First-principles data

With DFT-PBEsol, we obtain for substitutional manganese on the hafnium site (Mn_{Hf}) in strontium hafnium oxide (#62) (1/8 substitution) a substitution energy of 5.66 eV.
With DFT-PBEsol, we obtain for substitutional nickel on the silicon site (Ni_{Si}) in Ga2 La1 Pd1 Si1 (#5) (1/5 substitution) a substitution energy of 0.79 eV.
With SevenNet-0 (machine-learned potential), we obtain for substitutional palladium on the tin site (Pd_{Sn}) in cassiterite (tin(IV) oxide) (1/8 substitution) a substitution energy of 4.62 eV.
With DFT-r2SCAN, we obtain for In substituting for Si (site 1 of 5) in VCo2NiSi5 (P3m1) (1 in 20) a substitution energy of 1.64 eV.
With DFT-PBEsol, we obtain for substitutional vanadium on the zinc site in Cd1 Te2 Zn1 (#156) (1/9 substitution) a substitution energy of 1.65 eV.
With DFT-HSE06, we obtain for substitutional germanium on the tin site (Ge_{Sn}) in Ag2 Hg1 S1 Sn1 Te3 (#8) (1/4 substitution) a substitution energy of 0.39 eV.
With HSE06+D3(BJ), we obtain for substitutional silver on the zinc site (Ag_{Zn}) in zinc(II) oxalate (#14) (1/4 substitution) (remark: doubtful: it includes the strain energy of another functional's geometry) a substitution energy of 3.79 eV.
Calculations on substitutional selenium on the phosphorus site (Se_{P}) in P2 Rh5 Y2 (#123) (1/8 substitution) with DFT-r2SCAN yield a substitution energy of 1.27 eV.
With DFT-PBEsol, we obtain for Se substituting for Te (next to 3 Ca, 1 La and 2 Y) in Ca4LaY3Te8 (R-3m) (1 in 16) a substitution energy of -0.71 eV.
With r2SCAN+rVV10, we obtain for substitutional calcium on the niobium site (Ca_{Nb}) in Al2 C1 Nb3 (#213) (1/12 substitution) a substitution energy of 2.70 eV.
Calculations on substitutional mercury on the cadmium site (Hg_{Cd}) in chalcopyrite cadmium tin diphosphide (1/8 substitution) with PET-MAD-S 1.6 (machine-learned potential) yield a substitution energy of 0.66 eV.
With SevenNet-0 (machine-learned potential), we obtain for F substituting for O in CsRb2IrO4 (I-4m2) (1 in 16) a substitution energy of -1.97 eV.
Calculations on substitutional tantalum on the niobium site (Ta_{Nb}) in Ir2 Mg1 Nb2 (#127) (1/12 substitution) with PET-OMat-S (machine-learned potential) yield a substitution energy of -0.15 eV.
Calculations on substitutional germanium on the aluminum site (Ge_{Al}) in aluminium diboride (#191) (1/8 substitution) with r2SCAN+D3(BJ) yield a substitution energy of 2.76 eV.
With DFT-HSE06, we obtain for substitutional tin on the germanium site (Sn_{Ge}) (site 2 of 3) in Ge1 Si1 (#5) (1/15 substitution) (remark: doubtful: it includes the strain energy of another functional's geometry) a substitution energy of 0.35 eV.
Calculations on substitutional strontium on the barium site (Sr_{Ba}) in Al1 Ba1 Ca1 Pt1 (#160) (1/7 substitution) with DFT-r2SCAN yield a substitution energy of -0.15 eV.